{"formula": "(0 0 1)-oriented cubic AuZn surface", "sg": "P213", "case": "7.5 Å film", "xc": "DFT (PBEsol)", "surface energy [J/m2]": 0.94}
{"formula": "(1 1 0)-oriented tetragonal Fe8Ga surface", "sg": "I4/mmm", "case": "6.0 Å film", "xc": "BEEF-vdW", "remark": "doubtful: it includes the strain energy of another functional's geometry", "surface energy [J/m2]": 2.57}
{"formula": "(0 1 0)-oriented orthorhombic Pd2B surface", "sg": "Pnnm", "case": "12.7 Å film", "xc": "SG4", "remark": "doubtful: it includes the strain energy of another functional's geometry", "surface energy [J/m2]": 1.89}
{"formula": "(1 0 0)-oriented tetragonal Zr2AuAg surface", "sg": "I4/mmm", "case": "10.6 Å film", "xc": "r2SCAN+SOC", "remark": "doubtful: it includes the strain energy of another functional's geometry", "surface energy [J/m2]": 1.51}
{"formula": "(1 0 0)-oriented orthorhombic Y2CuSe surface", "sg": "Cmcm", "case": "3.9 Å film", "xc": "r2SCAN+D3(BJ)", "surface energy [J/m2]": 1.40}
{"formula": "(1 1 0)-oriented cubic TaCo2Ga surface", "sg": "Fm-3m", "case": "4.2 Å film", "xc": "hybrid DFT (HSE06)", "remark": "doubtful: it includes the strain energy of another functional's geometry", "surface energy [J/m2]": 2.50}
{"formula": "(10-10)-oriented trigonal FrRb2Br3 surface", "sg": "P-3m1", "case": "17.1 Å film", "xc": "DFT (PBEsol)", "surface energy [J/m2]": 0.29}
{"formula": "K2CdGeSe4", "sg": "I-4", "case": "(100) surface, 11.3 Å film", "xc": "hybrid DFT (HSE06)", "surface energy [J/m2]": 0.21}
{"formula": "(0 1 0)-oriented monoclinic Cd2HgTe3 surface", "sg": "Cc", "case": "13.8 Å film", "xc": "Stillinger-Weber (force field)", "surface energy [J/m2]": 0.50}
{"formula": "(1 1 0)-oriented cubic MgTiAuAg surface", "sg": "F-43m", "case": "6.8 Å film", "xc": "DFT (r2SCAN)", "surface energy [J/m2]": 1.33}
{"formula": "(1 1 0)-oriented monoclinic CaAgGa4 surface", "sg": "C2/m", "case": "5.1 Å film", "xc": "DFT (r2SCAN)", "surface energy [J/m2]": 0.69}
{"formula": "(0 0 1)-oriented orthorhombic WRh3 surface", "sg": "Pmmn", "case": "14.2 Å film", "xc": "r2SCAN+D3(BJ)+SOC", "remark": "doubtful: it includes the strain energy of another functional's geometry", "surface energy [J/m2]": 3.14}
{"formula": "(0 0 1)-oriented tetragonal IrNi2 surface", "sg": "I4/mmm", "case": "10.3 Å film", "xc": "DFT (PBEsol)", "surface energy [J/m2]": 2.45}
{"formula": "(1 0 1)-oriented tetragonal LaNi4Ge2 surface", "sg": "I4/mcm", "case": "7.8 Å film", "xc": "MACE-MPA-0 (machine-learned potential)", "surface energy [J/m2]": 1.31}
{"formula": "(1 0 0)-oriented tetragonal TaWMo surface", "sg": "I4mm", "case": "12.7 Å film", "xc": "PET-OMAD-S (machine-learned potential)", "surface energy [J/m2]": 3.73}
{"formula": "(0 0 1)-oriented monoclinic BaTeO4 surface", "sg": "P21/c", "case": "13.5 Å film", "xc": "DFT (PBEsol)", "surface energy [J/m2]": 0.47}
{"formula": "GaAlP2", "sg": "R-3m", "case": "(11-20) surface, 9.6 Å film", "xc": "hybrid DFT (HSE06)", "remark": "doubtful: it includes the strain energy of another functional's geometry", "surface energy [J/m2]": 0.97}
{"formula": "Ga2Al2BAs5", "sg": "R3m", "case": "(11-20) surface, 5.8 Å film", "xc": "DFT (r2SCAN)", "surface energy [J/m2]": 0.68}
{"formula": "Mg2Cd2ZnS5", "sg": "Imm2", "case": "(100) surface, 8.0 Å film", "xc": "MACE-MPA-0+D3(BJ) (machine-learned potential)", "surface energy [J/m2]": 0.63}
{"formula": "(1 0 0)-oriented orthorhombic ZrPd2Cu surface", "sg": "Pmmn", "case": "9.1 Å film", "xc": "r2SCAN+rVV10", "surface energy [J/m2]": 1.97}
{"formula": "(1 0 0)-oriented orthorhombic NiSbAs surface", "sg": "Pmn21", "case": "9.3 Å film", "xc": "DFT (PBEsol)", "surface energy [J/m2]": 1.12}
{"formula": "Hf2Zr2Nb3N7", "sg": "C2/m", "case": "(100) surface, 9.9 Å film", "xc": "DFT (PBEsol)", "surface energy [J/m2]": 2.20}
{"formula": "(1 0 0)-oriented orthorhombic CoNi3 surface", "sg": "Imm2", "case": "7.3 Å film", "xc": "DFT (PBEsol)", "surface energy [J/m2]": 2.79}
{"formula": "(11-20)-oriented rhombohedral ordered Rb2Se0.5Te0.5 surface", "sg": "R-3m", "case": "8.7 Å film", "xc": "hybrid DFT (HSE06)", "surface energy [J/m2]": 0.20}